DFT results

Q: What does r2SCAN+D4 give for Ti5Si3 [P63/mcm]?
A: The spin magnetic moment of Ti is 0.00 μB.

Task: estimate the revPBE+D3 result for half-Heusler titanium cobalt antimonide.
Answer: spin magnetic moment of Ti 0.00 μB and spin magnetic moment of Co 0.00 μB

Q: What does PBE+D3 give for C14 TiCr2 [P63/mmc]?
A: The spin magnetic moment of Ti is 0.00 μB and the spin magnetic moment of Cr is 0.00 μB.

Q: What does BEEF-vdW give for B2 FeTi?
A: The spin magnetic moment of Ti is 0.00 μB and the spin magnetic moment of Fe is 0.00 μB.

Task: estimate the r2SCAN+rVV10 result for CdI2-type titanium dichloride.
Answer: spin magnetic moment of Ti 1.40 μB

Q: What does GGA-PBE give for Heusler InTiPd2?
A: The spin magnetic moment of Ti is 0.00 μB.

Task: estimate the BLYP result for tetragonal Ti2Na2Sb2O [I4/mmm, No. 139].
Answer: spin magnetic moment of Ti 0.36 μB

Q: What does rVV10 give for B2 nitinol [Pm-3m, No. 221]?
A: The spin magnetic moment of Ti is 0.00 μB and the spin magnetic moment of Ni is 0.00 μB.